monoclinic ZrO2, Be substituting for Zr, charge -1, spin 1/2, about C1 symmetry, nucleus: Zr with 7 O at 2.04 to 2.27 Å, 2.27 Å from the atom with the most spin; DD-PBE0 on HSE06 geometries (remark: this charge is never the stable one; the isotropic part is numerically unsure by about 3 MHz; the isotropic part lacks core polarization); isotropic ⁹¹Zr HFCC: 6.19 MHz